Simulation summary

cubic ScTc2 intermetallic in Fd-3m, #227
functional: LDA
dimensionless spin-fluctuation-mediated repulsion μₛ: 0.17